ωB97M-V//ωB97X-D3(BJ) predicts that gaseous SnMeF3 (name: trifluoro(methyl)tin) has an E(cation//cation) − E(cation//neutral) of -1.02 eV and an E(anion, optimized) − E(anion, neutral geometry) of -1.11 eV. B3LYP-D4/C-PCM predicts that the intermediate in the aqueous oxidation of the Si-H bond of Si(OH)F2-H by HO2⁻ (3 further explicit waters, etchant at 1 mol/L, multistep oxidation; at this point: adduct) has an interatomic distance r(Si-H) for the bond to the departing group of 1.487 Å. LDA on r2SCAN+rVV10 geometries predicts that an unsupported 6-cation-layer ZrO<sub>2</sub> (001) slab cleaved from the monoclinic P21/c phase (with 1 × (O added as a peroxide) on each face per 27 Å² cell) (remark: not checked against measurements) has a γ<sub>surf</sub> (mean of both faces, relative to the crystal and free O2 at 0 K) of 1.62 J/m², a relative energy (references: bulk monoclinic P21/c and free O<sub>2</sub>, 0 K) of 453.6 meV per cation, a chemisorption energy per O from O<sub>2</sub> as a peroxo species on the bare film (negative when favoured) of -0.361 eV and a magnitude of the vacuum-level offset between the two faces of 0.01 eV. HSE06 on r2SCAN geometries gives a Ga atom (neighbours O at 1.88, 1.92, 1.92, 1.99 and 2.00 Å; nearest metal Ga at 2.72 Å; 3.74 Å from the defect) at an O vacancy (charge +1; the missing O was bonded to 2 Ga and 1 Zn; nearest metals Ga at 1.9 Å, Ga at 2.0 Å, Zn at 2.5 Å, Ga at 3.0 Å and Ga at 3.2 Å) in gallium zinc oxide (amorphous, 5 Ga per 1 Zn) (remark: a learned potential made the glass; this form is never the stable one in HSE06) a s-like net spin within the atom's PAW radius of 0.002 electrons, a p component of the local spin magnetization in the PAW sphere of 0.001 electrons and a spin-up minus spin-down d occupation in the atom's PAW sphere of 0.000 electrons. r²SCAN predicts that a Zn atom (bonded to 4 O at 1.87 to 2.02 Å) in a-InGaZnO (In:Ga:Zn = 1:3:6) (defect-free, quenched sample 4) (remark: such values missed their lab check; a learned potential made the glass; the sign means little, as η is near 1) has a nuclear quadrupole coupling constant C_Q of ⁶⁷Zn of -15.4 MHz and a quadrupolar asymmetry of 0.93. r2SCAN with semicore states gives an O atom (bonded to 2 In, 1 Ga and 1 Zn at 1.79 to 2.29 Å) in a-InGaZnO (In:Ga:Zn = 3:1:2) (defect-free, quenched sample 4) (remark: such values missed their lab check; a learned potential made the glass) a C_Q (e²qQ/h) of ¹⁷O of -3.37 MHz. LAK on r2SCAN geometries predicts that a Ga atom (bonded to 4 O at 1.80 to 1.89 Å) in low-density non-crystalline InGaZnO<sub>4</sub> (mass density 5.53 g/cm³) (defect-free, quenched sample 7) (remark: such values missed their lab check; a learned potential made the glass) has a ⁷¹Ga quadrupolar coupling constant C_Q of 19.0 MHz. scalar-relativistic r2SCAN predicts that an isolated pair of neutral Al and Zn atoms (lowest electronic state found, positive if the Zn end is positive) has an electric dipole moment at an internuclear distance of 0.5 Å of 1.66 D, an electric dipole moment at an internuclear distance of 0.6 Å of 2.24 D, an electric dipole moment at an internuclear distance of 0.7 Å of 0.41 D, an electric dipole moment at an internuclear distance of 0.8 Å of -0.13 D, an electric dipole moment at an internuclear distance of 0.9 Å of -0.21 D and an electric dipole moment at an internuclear distance of 1 Å of -0.23 D. LAK on r2SCAN geometries predicts that B-doped 4H-SiC (P6₃mc, 3.0×10²¹ cm⁻³, 6.25% of Si sites substituted) (periodic array of neutral dopants, site beside 4 C (hexagonal), at the undoped r2SCAN lattice, site symmetry 3m, no spin-orbit coupling) (remark: not checked against measurements; another form is close in energy, and other methods may prefer it) has a valence band maximum relative to the Fermi level in the undoped crystal with the same hole density and a uniform neutralising background of 0.336 eV. r2SCAN+rVV10 gives one Ne atom in organosilicate glass (SiCOH) with 25% of its bridges as Si-CH<sub>2</sub>-Si (Si<sub>32</sub>C<sub>16</sub>O<sub>48</sub>H<sub>32</sub> model) (at one cell's bottleneck, centred 1.85 Å from the nearest atom of the undisturbed glass, closest contact Ne to H 2.07 Å) (remark: the glass is a bond-switching model) a jump length across the barrier of 4.3 Å, a net displacement of the most displaced host atom in the barrier-crossing event of 0.2 Å, an E<sub>m</sub> of that single hop from its higher-energy site (coarser settings) of 0.15 eV and an energy barrier for that single jump from its lower-energy side at coarser settings of 0.17 eV. r²SCAN predicts that a Lu substitutional on Hf (Lu<sub>Hf</sub>) in ferroelectric orthorhombic HfO<sub>2</sub> (net spin 1 μB at charge 0 and 0 μB at charge -1) (remark: the same atoms are lower as another defect; such values missed their lab check) has a 1D effective phonon energy ħΩ, charge 0, 0/-1 CCD of 19 meV, an E(q = -1, R<sub>eq</sub> of q = 0) − E(q = -1, R<sub>eq</sub> of q = -1) of 0.79 eV, a Huang–Rhys factor in charge state -1, starting from the geometry of charge state 0 of 21, a 1D effective phonon energy ħΩ, charge -1, 0/-1 CCD of 28 meV and a luminescence band width at 0 K for capture of an electron by the defect with charge 0 of 0.50 eV. transition-state theory on optB88-vdW//r2SCAN+rVV10 predicts that the reaction Hf(NMe2)4 → C8H23HfN4* + H* (by C-H scission; Hf(NMe2)4 = tetrakis(dimethylamido)hafnium) at a full inhibitor layer of iodoethane (bound by EtI → C2H5* + I*; 2.7 per nm²), less one molecule per cell, on bare Cu(111) (1.48 nm² cell, gas at 10 Pa) (remark: not checked against measurements; an unconfirmed saddle; with estimated vibrations) has an E<sub>a</sub>(from adsorbed state, 250 °C) in the Arrhenius rate law of 0.76 eV, a log10 of the rate constant from the adsorbed state in s⁻¹ at 250 °C of 2.6, a log10 of the rate constant of the reverse reaction in s⁻¹ at 250 °C of 11.9 and a lg of the reactive collision probability at the surface at 250 °C of -5.9.